Relaxed structures from a DFT study of a regular Si-O bond near the interface of amorphous SiO2 on β-Ga2O3(-201)

They can include metastable forms and reference structures, such as a clean host or a free molecule. Learned potentials proposed many of the starting structures, and made any amorphous part.

A reaction's end (Ga60H2O157Si33), relaxed in r2SCAN:
252
Lattice="10.5862 0 0 0.3246 10.5813 0 0 0 27.0751" pbc="T T T"
Ga 4.109 6.873 0.297
Ga 8.005 0.606 0.382
Ga 10.273 2.909 0.659
Ga 1.768 4.786 0.68
O 9.794 1.124 0.835
O 3.526 5.189 0.807
O 5.838 7.196 0.893
O 8.064 9.408 0.902
O 1.45 3.04 1.083
O 8.972 6.568 1.095
O 2.08 0.343 1.203
Ga 6.389 8.859 1.335
O 10.777 8.893 1.274
O 6.955 1.663 1.41
O 3.048 8.018 1.391
O 4.136 2.399 1.467
O 6.314 4.494 1.454
O 5.146 10.133 1.515
O 9.083 3.885 1.585
O 0.842 5.997 1.682
Ga 4.574 4.111 2.204
Ga 0.167 0.089 2.281
Ga 5.331 1.231 2.342
Ga 7.456 3.256 2.318
Ga 6.605 6.122 2.324
Ga 9.049 8.461 2.279
Ga 2.492 2.113 2.39
Ga 1.493 7.559 2.441
Ga 3.542 9.625 2.422
Ga 9.71 5.476 2.567
O 7.217 8.006 2.98
O 0.807 1.545 3.295
O 1.727 9.332 3.332
O 9.543 10.062 3.262
O 2.994 3.699 3.379
O 5.09 5.696 3.371
O 10.068 7.297 3.43
O 3.504 0.763 3.453
O 5.799 2.89 3.456
O 7.966 5.32 3.458
O 6.386 0.106 3.629
O 8.555 2.284 3.652
O 0.159 4.385 3.733
O 4.56 8.552 3.672
O 2.34 6.543 3.788
Ga 8.052 0.612 4.173
Ga 10.249 2.689 4.206
Ga 1.87 4.826 4.244
Ga 4.066 6.885 4.265
Ga 6.217 9.054 4.267
Ga 1.565 9.434 5.232
Ga 3.433 0.951 5.303
Ga 5.614 3.094 5.267
Ga 7.792 5.237 5.303
Ga 9.96 7.332 5.3
O 3.242 9.851 5.843
O 5.118 1.417 5.869
O 7.306 3.56 5.863
O 9.487 5.656 5.891
O 1.056 7.78 5.858
O 0.073 0.054 6.003
O 7.913 0.725 6.046
O 6.599 6.436 6.013
O 8.745 8.526 5.985
O 2.275 2.159 6.07
O 10.115 2.82 6.073
O 4.454 4.272 6.071
O 1.701 4.925 6.102
O 3.869 7.042 6.105
O 6.037 9.179 6.085
Ga 9.415 10.051 7.036
Ga 6.119 0.371 7.12
Ga 0.722 1.571 7.086
Ga 8.326 2.467 7.071
Ga 2.915 3.681 7.12
Ga 10.531 4.554 7.11
Ga 5.072 5.806 7.101
Ga 2.107 6.678 7.091
Ga 7.223 7.936 7.104
Ga 4.255 8.814 7.12
O 9.525 1.228 8.083
O 3.298 5.424 8.119
O 0.562 6.089 8.129
O 5.47 7.563 8.089
O 2.709 8.211 8.114
O 7.643 9.689 8.071
O 4.881 10.365 8.119
O 6.803 1.884 8.163
O 1.125 3.322 8.155
O 8.976 3.955 8.167
O 10.44 8.962 8.243
O 1.729 0.496 8.315
O 6.128 4.733 8.3
O 8.28 6.829 8.284
O 3.946 2.622 8.366
Ga 9.97 7.291 8.835
Ga 7.803 5.161 8.9
Ga 1.54 9.403 8.868
Ga 3.402 0.957 8.972
Ga 5.626 3.077 8.95
Ga 9.374 1.355 9.928
Ga 7.453 9.835 9.938
Ga 0.972 3.439 10.036
Ga 3.145 5.539 9.98
Ga 5.281 7.692 9.952
O 4.846 5.982 10.446
O 7.011 8.108 10.386
O 9.176 10.262 10.395
O 0.442 1.78 10.577
O 2.652 3.887 10.603
O 9.854 7.326 10.688
O 4.19 8.921 10.697
O 1.339 9.442 10.699
O 5.995 0.376 10.801
O 3.17 1.155 10.785
O 5.662 3.25 10.799
O 7.694 5.22 10.769
O 2.046 6.779 10.771
O 10.382 4.593 10.928
O 8.353 2.305 11.264
Ga 8.004 7.054 11.579
Ga 10.242 9.189 11.602
Ga 0.523 6.186 11.716
Ga 5.765 4.937 11.774
Ga 2.704 8.367 11.778
Ga 1.505 0.713 11.907
Ga 6.448 1.852 11.945
Ga 4.673 10.468 11.943
Ga 3.562 2.814 12.008
Ga 8.803 4.157 11.989
O 8.658 8.671 12.444
O 10.396 0.183 12.648
O 6.389 6.493 12.601
O 2.955 10.02 12.698
O 4.791 1.606 12.771
O 4.228 4.431 12.787
O 0.761 7.886 12.837
Ga 9.149 1.438 12.936
O 1.953 2.322 12.93
O 9.003 5.984 12.931
O 7.037 3.736 13.125
O 1.422 5.18 13.063
O 3.646 7.275 13.052
O 5.693 9.392 13.17
O 7.494 0.773 13.329
O 9.731 3.127 13.367
Ga 7.476 9.541 13.501
Ga 3.124 5.647 13.647
Ga 5.394 7.641 13.693
Ga 0.894 3.549 13.798
Si 8.416 6.643 14.383
Si 0.584 7.934 14.47
O 7.344 7.886 14.496
Si 7.035 3.924 14.776
O 0.929 9.437 14.935
O 9.726 7.412 14.959
O 7.826 5.313 15.138
O 1.591 6.888 15.185
O 5.547 3.984 15.422
O 4.902 7.221 15.414
O 7.693 2.609 15.475
O 0.881 4.117 15.541
O 3.187 5.129 15.501
O 9.261 0.465 15.566
Si 0.506 10.546 16.013
Si 1.349 5.552 16.118
O 1.153 1.261 16.161
Si 8.106 1.329 16.347
Si 4.214 4.124 16.298
O 3.329 2.785 16.445
Si 4.968 8.059 16.735
O 3.949 9.344 16.799
O 6.861 0.409 16.862
O 10.57 5.905 17.028
Si 2.112 2.064 17.221
O 6.462 8.518 17.165
H 3.186 6.452 17.409
O 0.505 9.761 17.413
O 2.298 6.002 17.556
O 8.866 1.808 17.68
O 4.583 4.608 17.835
O 4.37 7.154 17.998
Si 6.762 9.872 17.991
O 2.878 1.004 18.16
H 1.863 6.661 18.161
Si 3.784 10.105 18.235
O 1.304 3.009 18.274
O 8.069 4.23 18.314
Si 10.367 6.299 18.563
Si 0.98 9.204 18.839
O 5.34 10.197 18.771
Si 8.416 2.753 18.888
Si 4.841 5.847 18.861
O 0.73 7.591 18.903
O 8.858 6.644 18.969
O 7.986 9.614 19.024
O 6.38 6.116 19.129
O 2.585 9.336 19.067
Si 7.812 5.472 19.324
O 0.337 5.118 19.509
O 7.064 2.194 19.603
Si 0.565 3.524 19.631
O 9.718 2.794 19.838
O 10.564 9.966 19.862
O 4.111 5.807 20.311
Si 8.995 9.777 20.289
O 7.955 4.891 20.813
O 1.357 3.288 20.992
O 8.137 0.454 21.136
Si 6.925 1.51 21.083
O 5.479 0.805 21.283
O 9.042 8.525 21.317
O 3.279 10.218 21.677
Si 4.337 5.573 21.936
O 3.45 2.264 21.96
Si 4.072 0.795 22.095
Si 7.247 4.277 22.137
O 5.693 4.715 22.127
O 7.235 2.661 22.169
Si 2.299 3.34 22.288
O 3.029 4.769 22.446
O 0.847 8.725 22.522
Si 9.784 8.594 22.769
Si 2.12 9.733 22.781
O 4.491 6.891 22.868
O 1.128 0.547 23.215
O 8.168 4.809 23.34
O 9.297 7.256 23.548
O 9.239 9.932 23.517
O 4.402 0.6 23.667
O 1.448 3.034 23.654
O 3.016 9.19 24.006
Si 8.221 6.193 24.18
O 6.7 6.675 24.224
Si 0.896 1.668 24.338
Si 5.196 7.237 24.328
O 5.515 8.831 24.501
Si 4.357 9.924 24.6
O 9.904 1.569 24.691
Si 8.978 0.215 24.886
O 4.272 6.779 25.557
O 7.666 0.704 25.659
O 1.66 1.369 25.75
O 8.648 5.849 25.679
O 9.941 9.706 25.919
O 4.083 10.445 26.107
O 10.8 7.229 26.307
O 1.816 9.34 26.335
Si 2.258 0.147 26.652
O 10.693 4.648 26.709
Si 0.375 8.774 26.701
Si 9.771 6.052 26.799

A reaction's end (Ga60H2O157Si33), relaxed in r2SCAN:
252
Lattice="10.5862 0 0 0.3246 10.5813 0 0 0 27.0751" pbc="T T T"
Ga 4.127 6.869 0.338
Ga 8.021 0.617 0.363
Ga 10.293 2.913 0.642
Ga 1.793 4.782 0.7
O 9.811 1.129 0.827
O 3.545 5.188 0.848
O 5.855 7.199 0.924
O 8.072 9.418 0.887
O 8.998 6.556 1.039
O 1.456 3.045 1.118
O 2.09 0.357 1.211
Ga 6.404 8.867 1.342
O 10.785 8.912 1.256
O 6.964 1.658 1.404
O 3.048 8.028 1.388
O 4.139 2.397 1.476
O 6.319 4.493 1.461
O 5.152 10.133 1.518
O 9.093 3.881 1.567
O 0.857 6.001 1.683
Ga 4.585 4.104 2.221
Ga 0.175 0.099 2.274
Ga 5.34 1.23 2.339
Ga 7.467 3.252 2.302
Ga 6.61 6.121 2.335
Ga 9.061 8.48 2.265
Ga 2.499 2.11 2.408
Ga 1.495 7.565 2.44
Ga 3.547 9.628 2.423
Ga 9.716 5.48 2.533
O 7.237 8.019 2.982
O 0.811 1.541 3.311
O 1.727 9.332 3.328
O 9.548 10.073 3.256
O 3.004 3.693 3.401
O 7.98 5.33 3.448
O 5.104 5.69 3.391
O 10.068 7.304 3.41
O 3.506 0.756 3.46
O 5.803 2.884 3.456
O 6.387 0.109 3.63
O 8.553 2.291 3.648
O 0.155 4.393 3.725
O 4.568 8.548 3.67
O 2.345 6.546 3.786
Ga 8.054 0.618 4.168
Ga 10.248 2.697 4.199
Ga 1.867 4.83 4.238
Ga 4.069 6.885 4.268
Ga 6.223 9.054 4.267
Ga 1.549 9.429 5.226
Ga 3.421 0.941 5.307
Ga 5.601 3.087 5.264
Ga 7.781 5.233 5.292
Ga 9.943 7.329 5.281
O 1.037 7.775 5.849
O 3.226 9.841 5.842
O 5.105 1.412 5.872
O 7.291 3.559 5.861
O 9.472 5.656 5.885
O 0.055 0.045 6
O 7.895 0.723 6.043
O 6.582 6.424 6.01
O 8.725 8.519 5.978
O 2.26 2.148 6.07
O 10.1 2.818 6.067
O 4.44 4.261 6.071
O 1.685 4.92 6.097
O 3.855 7.035 6.106
O 6.022 9.172 6.084
Ga 9.392 10.044 7.029
Ga 6.1 0.365 7.124
Ga 0.703 1.564 7.077
Ga 8.305 2.463 7.068
Ga 2.899 3.671 7.114
Ga 10.512 4.548 7.102
Ga 5.056 5.793 7.098
Ga 2.087 6.669 7.081
Ga 7.202 7.928 7.099
Ga 4.237 8.802 7.118
O 9.5 1.218 8.075
O 1.105 3.312 8.149
O 3.277 5.412 8.113
O 0.54 6.083 8.123
O 5.449 7.548 8.09
O 2.685 8.201 8.107
O 7.618 9.68 8.075
O 4.86 10.356 8.114
O 6.782 1.88 8.172
O 8.956 3.95 8.163
O 10.41 8.954 8.238
O 1.704 0.488 8.311
O 6.1 4.72 8.309
O 8.249 6.816 8.28
O 3.922 2.611 8.368
Ga 9.939 7.28 8.82
Ga 7.777 5.148 8.9
Ga 1.512 9.393 8.851
Ga 3.38 0.943 8.969
Ga 5.596 3.066 8.965
Ga 9.328 1.34 9.915
Ga 7.41 9.823 9.944
Ga 0.941 3.417 10.024
Ga 3.116 5.52 9.967
Ga 5.257 7.665 9.953
O 6.98 8.092 10.397
O 9.135 10.247 10.4
O 4.809 5.962 10.463
O 0.395 1.764 10.57
O 2.619 3.872 10.603
O 2.011 6.769 10.74
O 9.807 7.304 10.672
O 4.169 8.915 10.67
O 1.303 9.423 10.685
O 5.954 0.37 10.805
O 3.134 1.137 10.779
O 5.585 3.239 10.822
O 7.647 5.197 10.77
O 10.341 4.569 10.91
O 8.291 2.287 11.243
Ga 7.963 7.032 11.596
Ga 10.205 9.164 11.595
Ga 0.485 6.17 11.67
Ga 2.681 8.36 11.731
Ga 5.71 4.918 11.809
Ga 1.472 0.683 11.884
Ga 4.646 10.447 11.946
Ga 6.398 1.842 11.972
Ga 3.527 2.797 12.004
Ga 8.752 4.132 11.968
O 8.636 8.639 12.459
O 10.365 0.156 12.637
O 6.351 6.472 12.618
O 2.922 9.992 12.681
O 4.738 1.582 12.784
O 4.166 4.421 12.844
O 0.68 7.838 12.81
Ga 9.101 1.396 12.899
O 1.912 2.287 12.906
O 8.941 5.933 12.935
O 1.401 5.139 12.993
O 3.63 7.274 12.991
O 6.935 3.675 13.152
O 5.68 9.368 13.171
O 7.457 0.739 13.324
O 9.659 3.09 13.324
Ga 7.46 9.505 13.53
Ga 3.061 5.687 13.609
Ga 0.822 3.515 13.7
Ga 5.363 7.63 13.709
Si 8.371 6.556 14.408
Si 0.525 7.852 14.441
O 7.353 7.841 14.519
Si 6.926 3.853 14.812
O 0.828 9.354 14.918
O 1.632 6.817 15.035
O 9.743 7.201 15.025
O 7.74 5.238 15.146
O 0.711 4.13 15.417
O 4.797 7.21 15.385
O 7.61 2.54 15.5
O 5.431 3.939 15.47
O 9.175 0.343 15.589
O 3.081 5.123 15.713
Si 1.431 5.454 15.936
Si 0.418 10.418 16.054
O 1.053 1.138 16.246
Si 8.045 1.252 16.366
O 3.192 2.716 16.411
Si 4.131 4.035 16.419
Si 4.825 8.008 16.748
O 3.855 9.347 16.811
O 6.785 0.372 16.892
O 6.338 8.5 17.125
Si 2.027 1.982 17.261
O 0.702 5.927 17.274
O 0.463 9.528 17.396
O 8.87 1.694 17.674
O 4.473 4.463 17.936
O 4.214 7.137 17.979
Si 6.681 9.808 17.996
O 2.841 0.986 18.22
O 8.156 4.127 18.202
O 1.212 2.97 18.274
Si 3.729 10.07 18.266
O 6.36 6.03 18.566
Si 10.53 6.26 18.66
O 8.936 6.525 18.653
Si 4.736 5.845 18.821
O 5.28 10.146 18.809
Si 8.42 2.683 18.851
Si 0.932 9.161 18.894
Si 7.756 5.463 19.041
O 7.92 9.543 19.023
O 2.532 9.325 19.12
O 2.716 5.723 19.245
H 2.396 6.641 19.234
O 0.665 7.594 19.224
O 7.038 2.173 19.535
Si 0.507 3.438 19.668
O 0.191 5.023 19.655
O 10.509 10.055 19.798
O 9.674 2.69 19.874
H 2.55 5.415 20.149
Si 8.961 9.781 20.251
O 4.77 5.933 20.469
O 7.694 5.021 20.608
Si 6.96 1.559 21.044
O 1.391 3.204 20.981
O 8.112 0.449 21.104
O 5.515 0.882 21.295
O 9.083 8.553 21.306
O 3.333 10.285 21.684
O 3.525 2.317 22.046
Si 7.303 4.359 22.04
Si 4.533 5.584 22.026
Si 4.133 0.839 22.128
O 7.395 2.741 22.051
O 3.072 4.842 22.196
Si 2.351 3.381 22.261
O 5.759 4.627 22.449
O 0.903 8.82 22.488
Si 9.843 8.688 22.743
Si 2.183 9.801 22.787
O 4.558 6.88 22.987
O 8.337 4.976 23.111
O 1.222 0.621 23.253
O 9.315 10.044 23.475
O 9.384 7.381 23.58
O 4.493 0.587 23.684
O 1.516 3.127 23.654
O 3.074 9.212 23.998
Si 8.33 6.249 24.113
O 6.805 6.707 24.27
Si 0.969 1.755 24.355
Si 5.29 7.234 24.417
O 5.563 8.832 24.612
Si 4.406 9.931 24.626
O 9.978 1.631 24.717
Si 9.036 0.278 24.872
O 7.721 0.77 25.64
O 8.775 5.79 25.58
O 4.35 6.743 25.618
O 1.722 1.459 25.776
O 9.943 9.717 25.89
O 4.101 10.481 26.118
O 0.264 7.249 26.298
O 1.817 9.409 26.313
Si 2.28 0.198 26.656
O 0.166 4.647 26.706
Si 0.391 8.802 26.681
Si 9.825 6.053 26.757

A reaction's end (Ga60H2O157Si33), relaxed in r2SCAN:
252
Lattice="10.5862 0 0 0.3246 10.5813 0 0 0 27.0751" pbc="T T T"
Ga 4.103 6.867 0.311
Ga 8.005 0.601 0.375
Ga 10.276 2.896 0.643
Ga 1.765 4.78 0.677
O 9.794 1.113 0.841
O 3.522 5.184 0.828
O 5.835 7.19 0.902
O 8.062 9.405 0.909
O 1.447 3.037 1.097
O 8.961 6.536 1.072
O 2.073 0.33 1.224
Ga 6.387 8.853 1.33
O 10.763 8.879 1.279
O 6.96 1.653 1.416
O 3.048 8.015 1.405
O 4.135 2.394 1.473
O 6.314 4.486 1.454
O 5.149 10.128 1.528
O 9.09 3.864 1.588
O 0.847 5.987 1.692
Ga 4.573 4.108 2.204
Ga 0.17 0.087 2.281
Ga 5.334 1.228 2.343
Ga 7.459 3.248 2.312
Ga 6.609 6.115 2.32
Ga 9.046 8.469 2.287
Ga 2.491 2.11 2.397
Ga 1.487 7.557 2.439
Ga 3.54 9.623 2.426
Ga 9.711 5.467 2.546
O 7.219 8.005 2.983
O 0.808 1.54 3.308
O 1.723 9.329 3.337
O 9.546 10.063 3.274
O 2.997 3.694 3.391
O 5.096 5.692 3.375
O 10.063 7.294 3.424
O 3.506 0.762 3.459
O 5.803 2.887 3.457
O 7.971 5.318 3.454
O 6.385 0.11 3.641
O 8.55 2.288 3.665
O 0.152 4.39 3.742
O 4.558 8.554 3.682
O 2.337 6.549 3.796
Ga 8.053 0.614 4.175
Ga 10.249 2.691 4.203
Ga 1.867 4.829 4.235
Ga 4.067 6.883 4.259
Ga 6.219 9.052 4.263
Ga 1.57 9.438 5.229
Ga 3.442 0.953 5.303
Ga 5.624 3.095 5.264
Ga 7.801 5.237 5.295
Ga 9.966 7.334 5.291
O 3.245 9.857 5.849
O 5.125 1.423 5.877
O 7.311 3.567 5.873
O 9.49 5.664 5.899
O 1.056 7.788 5.862
O 0.082 0.058 6.01
O 6.611 6.435 6.015
O 8.756 8.529 5.991
O 7.918 0.731 6.054
O 2.286 2.162 6.072
O 10.122 2.826 6.075
O 4.468 4.275 6.071
O 1.71 4.931 6.099
O 3.881 7.046 6.103
O 6.048 9.181 6.085
Ga 9.421 10.057 7.035
Ga 6.132 0.377 7.121
Ga 0.732 1.577 7.08
Ga 8.334 2.474 7.075
Ga 2.929 3.685 7.11
Ga 10.541 4.56 7.104
Ga 5.086 5.807 7.094
Ga 2.117 6.683 7.08
Ga 7.232 7.94 7.099
Ga 4.268 8.816 7.112
O 9.535 1.236 8.087
O 3.314 5.432 8.11
O 0.573 6.094 8.129
O 5.484 7.566 8.089
O 2.72 8.216 8.107
O 7.653 9.694 8.079
O 4.894 10.369 8.113
O 6.813 1.891 8.176
O 1.141 3.332 8.15
O 8.989 3.961 8.176
O 10.443 8.973 8.249
O 1.738 0.509 8.317
O 6.131 4.739 8.315
O 8.28 6.835 8.291
O 3.955 2.631 8.367
Ga 9.974 7.297 8.817
Ga 1.549 9.411 8.847
Ga 7.81 5.164 8.902
Ga 3.419 0.96 8.963
Ga 5.631 3.081 8.961
Ga 9.39 1.372 9.929
Ga 5.314 7.703 9.948
Ga 7.47 9.851 9.944
Ga 1.003 3.452 10.021
Ga 3.174 5.559 9.961
O 7.035 8.123 10.408
O 9.191 10.28 10.41
O 4.867 6 10.464
O 0.458 1.802 10.578
O 2.68 3.912 10.6
O 2.07 6.817 10.722
O 9.857 7.333 10.674
O 4.233 8.961 10.662
O 1.359 9.463 10.684
O 6.021 0.401 10.81
O 3.2 1.173 10.776
O 5.641 3.26 10.822
O 7.699 5.219 10.779
O 10.407 4.6 10.924
O 8.365 2.323 11.271
Ga 8.026 7.066 11.6
Ga 10.266 9.209 11.604
Ga 0.548 6.22 11.654
Ga 2.742 8.406 11.716
Ga 5.788 4.953 11.79
Ga 1.541 0.725 11.884
Ga 4.718 10.479 11.947
Ga 6.474 1.866 11.975
Ga 3.616 2.827 11.979
Ga 8.821 4.163 11.977
O 8.704 8.668 12.471
O 10.435 0.202 12.642
O 6.427 6.498 12.629
O 2.99 10.03 12.68
O 4.812 1.611 12.786
O 4.254 4.447 12.833
O 0.741 7.895 12.806
Ga 9.179 1.44 12.943
O 1.998 2.332 12.899
O 9.01 5.959 12.938
O 3.716 7.317 12.949
O 1.49 5.206 12.964
O 7.007 3.707 13.16
O 5.76 9.403 13.176
O 7.533 0.768 13.335
O 9.745 3.141 13.361
Ga 7.536 9.535 13.549
Ga 3.161 5.73 13.567
Ga 0.922 3.583 13.657
Ga 5.433 7.667 13.695
Si 8.46 6.581 14.413
Si 0.605 7.912 14.44
O 7.446 7.862 14.538
Si 6.987 3.868 14.814
O 0.862 9.413 14.936
O 1.766 6.922 15.001
O 9.851 7.192 15.031
O 7.844 5.244 15.165
O 0.905 4.265 15.369
O 4.856 7.243 15.359
O 7.641 2.545 15.502
O 5.514 3.981 15.502
O 9.243 0.427 15.61
O 3.236 5.21 15.673
Si 1.624 5.588 15.934
Si 0.475 10.479 16.085
O 1.139 1.184 16.273
Si 8.04 1.245 16.379
Si 4.215 4.112 16.444
O 3.233 2.833 16.483
H 10.385 3.926 16.472
H 9.006 4.539 16.74
Si 4.841 8.017 16.735
O 6.794 0.292 16.812
O 3.891 9.358 16.801
O 6.365 8.439 17.147
O 9.743 4.107 17.183
Si 2.116 2 17.319
O 1.031 6.054 17.33
O 0.474 9.602 17.425
O 8.733 1.681 17.75
O 4.189 7.129 17.948
O 4.544 4.594 17.958
Si 6.722 9.77 17.985
O 3.006 1.011 18.199
O 7.594 4.126 18.316
Si 3.776 10.062 18.272
O 1.271 2.887 18.374
Si 10.691 6.236 18.672
O 9.054 6.317 18.652
Si 4.816 5.951 18.847
O 5.329 10.087 18.816
Si 8.258 2.744 18.851
Si 0.937 9.194 18.922
O 6.391 6.293 18.989
O 7.975 9.546 18.998
O 2.54 9.381 19.105
Si 7.763 5.485 19.185
O 0.588 7.661 19.238
O 6.956 2.084 19.585
Si 0.497 3.458 19.694
O 0.547 5.07 19.676
O 9.553 2.933 19.799
O 10.528 10.101 19.845
O 4.168 5.903 20.328
Si 8.975 9.793 20.265
O 7.868 5.023 20.731
O 8.081 0.424 21.148
Si 6.881 1.491 21.086
O 1.198 3.069 21.082
O 9.054 8.53 21.285
O 5.453 0.776 21.351
O 3.257 10.204 21.709
Si 4.3 5.563 21.926
O 3.428 2.254 21.977
Si 7.221 4.323 22.049
Si 4.039 0.785 22.133
O 7.245 2.704 22.088
O 5.65 4.698 22.136
Si 2.243 3.298 22.284
O 2.952 4.75 22.327
O 0.829 8.725 22.528
Si 9.766 8.605 22.747
Si 2.1 9.722 22.805
O 4.434 6.845 22.913
O 8.158 4.845 23.25
O 1.118 0.537 23.257
O 9.259 7.285 23.544
O 9.234 9.947 23.508
O 4.348 0.597 23.713
O 1.467 3.032 23.709
O 2.985 9.164 24.033
Si 8.2 6.19 24.143
O 6.673 6.65 24.25
Si 5.168 7.211 24.343
Si 0.897 1.665 24.37
O 5.489 8.808 24.503
Si 4.328 9.897 24.619
O 9.903 1.569 24.729
Si 8.971 0.213 24.882
O 8.656 5.804 25.631
O 4.25 6.767 25.582
O 7.657 0.7 25.659
O 1.655 1.361 25.788
O 9.918 9.693 25.919
O 4.069 10.403 26.138
O 10.784 7.215 26.304
O 1.794 9.328 26.357
Si 2.247 0.127 26.67
O 10.693 4.634 26.708
Si 0.351 8.76 26.701
Si 9.753 6.03 26.768
